[rev-vdW-DF2] the reaction Al(N(CH3)2)2(EtCp)* → Al(N(CH3)2)(EtCp)* + N(CH3)2* on Al/Ir-terminated IrAl(110): length of the breaking Al-N bond in the transition state = 2.47 Å, magnitude of the imaginary frequency at the transition state in the rigid-slab approximation = 288 cm^-1, Q_ads^TS (Bader, net) = -0.28 e, ΔE_ZPE‡ for the forward reaction = -0.05 eV
[transition-state theory on rev-vdW-DF2//r2SCAN+rVV10] bare W(110), reaction MoF6 → MoF5* + F* at a full inhibitor layer of trimethoxy(propyl)silane (bound by Si(nPr)(OMe)3 → SiC5H13O2* + CH2O* + ½ H2; 2.0 per nm²), 1.48 nm² cell, gas at 10 Pa (remark: not checked against measurements; from a constrained structure, not a true saddle; the adsorbed precursor is ionized, so this holds only at about one per cell; the inhibitors move aside, over an unknown barrier; with estimated vibrations): log10 of the rate constant from the adsorbed state in s⁻¹ at 400 °C = 12.5
[transition-state theory on optB88-vdW//r2SCAN+rVV10] a-SiO2 with an OH site density of 4.1 sites/nm², reaction O-[C2H6ClSi]* + Ru(EtCp)2 → O-Ru(EtCp)* + [C2H6ClSi]EtCp (Ru(EtCp)2 = bis(ethylcyclopentadienyl)ruthenium) at a full inhibitor layer of dichlorodimethylsilane (bound by SiMe2Cl2 + H* → SiC2H6Cl* + HCl; 2.8 per nm²), at a gas pressure of 10 Pa, in a 1.45 nm² simulation cell (remark: not checked against measurements; from a constrained structure, not a true saddle; one patch of a glass that a learned potential made; the slab has a lower form; with estimated vibrations): log10 of the rate constant from the adsorbed state in s⁻¹ at 250 °C = -35.1
[rev-vdW-DF2] hydrogen abstraction from HCOOH* by hfac* yielding HCOO* and Hhfac* on the (111) face of rhodium, Hhfac: hexafluoroacetylacetone (enol), hfac: hexafluoroacetylacetonate: length of the breaking O-H bond in the transition state = 1.27 Å, transition-state O–H distance for the bond being formed = 1.16 Å, magnitude of the imaginary frequency at the transition state in the rigid-slab approximation = 464 cm^-1, Q_ads^TS (Bader, net) = -1.23 e, ΔE_ZPE‡ for the forward reaction = -0.08 eV
[RPBE ΔSCF on r2SCAN+rVV10 geometries] bare (100) face of TiN, surface Ti atom (bonded to 5 N, and to O of the adsorbate; 0.3 Å above the adsorbate-free surface's top heavy atom; one of 3 alike) beside the adsorbed product of the step RuO4 → RuO3* + O*, coverage 0.86 × 10¹⁴ cm⁻² (remark: its lab check passed, but had no case like this; may be in another magnetic state; its calibration, in a metal, may not carry over; the product may have lower forms): Ti 2p3/2 BE (vs. E_F, one-point calibration to experiment) = 455.16 eV
[HSE06 on r2SCAN geometries] amorphous InGaZnO_x (In/Ga/Zn molar ratio 2/1/1), O atom (bonded to 3 In and 1 Ga; 3.58 Å from the defect) at interstitial H (charge -1; as a hydroxyl; nearest metals In at 2.7 Å, In at 2.8 Å, In at 2.9 Å, Ga at 2.9 Å and Ga at 2.9 Å) (remark: such values missed their lab check; a learned potential made the glass; metals trap two of the electrons, and in HSE06 such forms are almost never as stable as charge +1; includes a lasting rearrangement of the glass): ¹⁷O quadrupolar coupling constant C_Q = 1.98 MHz
[HSE06-D3(BJ)//r2SCAN+rVV10] (100) surface of HfF4, reaction Hf* + 4 F* + Al(CH3)3(g) → Hf vacancy + HfF3(CH3)(g) + AlF(CH3)2(g) at a top Hf atom (originally bonded to 6 F), 1.52 nm² surface cell (remark: r2SCAN+rVV10 missed its lab check on which materials etch): overall reaction energy per atom removed = 3.34 eV
[rev-vdW-DF2 with spin-orbit coupling] AbA–BcB stacking of bilayer WSSe with its Se-W-S sheets in Se-to-Se contact, anion positions in capital letters, lowest atomic plane first (remark: not checked against measurements): valence-band splitting Δ_v(K) between the two highest bands = 51 meV, electrostatic potential offset Δφ of the upper layer relative to the lower (averaged over atomic positions) = -36.7 mV
[HSE06 on r2SCAN geometries] InGaZnO4 (amorphous, low density, 4.75 g/cm³), In atom (neighbours O at 2.05, 2.12, 2.13 and 2.42 Å; nearest metal Zn at 2.83 Å; 2.08 Å from the defect) with the most spin in its sphere at an O vacancy (charge +1; the missing O was bonded to 1 In, 1 Ga and 1 Zn; nearest metals Zn at 1.9 Å, In at 2.1 Å, Ga at 2.1 Å, Ga at 3.1 Å and Zn at 3.7 Å) (remark: a learned potential made the glass; this form is never the stable one in HSE06): s contribution to the local spin moment in the PAW sphere = 0.176 electrons, α minus β p-electron population in the atom's PAW sphere = 0.094 electrons, d contribution to the atomic spin moment inside the PAW sphere = 0.004 electrons
[r2SCAN+rVV10] hexagonal BN, Ni(B) center: Q_Bader(Ni), q = -1 = 1.00 e, Q_Bader(Ni), q = -2 = 0.76 e
[LAK on r2SCAN geometries] amorphous In-Ga-Zn oxide (In:Ga:Zn = 3:1:2), O atom (bonded to 3 In and 1 Zn; 3.86 Å from the defect) at interstitial H (charge -1; as a hydroxyl; nearest metals Zn at 2.2 Å, In at 2.4 Å, In at 2.6 Å, In at 2.7 Å and Ga at 3.0 Å) (remark: such values missed their lab check; a learned potential made the glass; metals trap two of the electrons, and in HSE06 such forms are almost never as stable as charge +1): ¹⁷O quadrupolar coupling constant C_Q = 3.07 MHz
[PBE0-D3(BJ)] gas-phase reaction Ta(NtBu)H(NEt2)2 → Ta(NtBu)(NEt2) + HNEt2: magnitude of the imaginary vibrational frequency at the first-order saddle point = 1006 cm^-1, Ta-H distance of the breaking bond at the TS = 1.949 Å, Ta-N distance of the breaking bond at the TS = 2.088 Å, length of the incipient N-H bond at the first-order saddle point = 1.248 Å